Crystal  Case  Method  Remark  Ta 4f7/2 core-electron binding energy (CEBE) from E_F on a scale anchored to one measured line [eV]
bare cubic TaN(100), distorted  surface Ta atom (bonded to 5 N, and to C of the adsorbate; 0.7 Å below the adsorbate-free surface's top heavy atom) beside intact adsorbed SiMe3(NHSiMe3), coverage 0.65 per nm²  PBEsol ΔSCF on r2SCAN+rVV10 geometries  its lab check passed, but had no case like this; the thin slab distorts; the surface is metastable, as it has a lower form; the slab is probably too thin, so it may be 0.4 eV off; its calibration, in a metal, may not carry over; at best metastable, as a reacted form is lower  23.77